Simulation summary

Q: What does GGA-PBEsol give for Co₂Pt₃ [R-3m, no. 166] (same cell size and shape as Ir₂Pt₃)?
A: The density of states within about 0.2 eV of the Fermi level is 1.284 states/eV per atom, the spin polarisation near the Fermi level is -37.27 % and the largest spin moment on one atom is 1.892 μB.

Task: estimate the GGA-PBEsol result for DyIrInGa₄ [P4/mmm, no. 123].
Answer: density of states within about 0.2 eV of the Fermi level 1.166 states/eV per atom, spin polarisation near the Fermi level -77.13 % and largest spin moment on one atom 4.616 μB

Q: What does BLYP give for CoCu₂ [P-3m1, no. 164]?
A: The density of states within about 0.2 eV of the Fermi level is 0.791 states/eV per atom, the mean Fermi velocity is 4.020 10⁵ m/s, the spin polarisation near the Fermi level is -58.94 % and the largest spin moment on one atom is 1.621 μB.

Task: estimate the GGA-PBEsol result for La₂RhPt₃Ge₄ [P-4m2, no. 115] (same cell size and shape as La₂RhPt₃Si₄) (remark: doubtful).
Answer: density of states within about 0.2 eV of the Fermi level 0.567 states/eV per atom